DFT results

With r2SCAN, we obtain for AuInTe2 [R3m] a density of states within about 0.2 eV of the Fermi level of 0.217 states/eV per atom and a mean Fermi velocity of 3.928 10⁵ m/s. Calculations on HfMnPb2Si2 [C2/m] with PBEsol yield a density of states within about 0.2 eV of the Fermi level of 0.622 states/eV per atom, a spin polarisation near the Fermi level of -30.27 % and a largest spin moment on one atom of 3.481 μB. With r2SCAN, we obtain for MoSi2-type Hf2Cu [I4/mmm] a density of states within about 0.2 eV of the Fermi level of 0.452 states/eV per atom and a mean Fermi velocity of 3.949 10⁵ m/s. With r2SCAN, we obtain for HfGe3 [I4/mmm] a density of states within about 0.2 eV of the Fermi level of 0.435 states/eV per atom. Calculations on Mo [Fm-3m] with LDA yield a density of states within about 0.2 eV of the Fermi level of 1.275 states/eV per atom and a mean Fermi velocity of 5.382 10⁵ m/s. With RPBE, we obtain for MgCu3O4 [P3m1] a density of states within about 0.2 eV of the Fermi level of 0.919 states/eV per atom, a spin polarisation near the Fermi level of -9.51 % and a largest spin moment on one atom of 0.174 μB. Calculations on HgBa2CdO4 [P4/mmm] (on the lattice of HgBa2CuO4) with PBEsol yield a density of states within about 0.2 eV of the Fermi level of 0.294 states/eV per atom. Calculations on TiAg [P-6m2] with r2SCAN yield a density of states within about 0.2 eV of the Fermi level of 1.329 states/eV per atom and a mean Fermi velocity of 2.671 10⁵ m/s.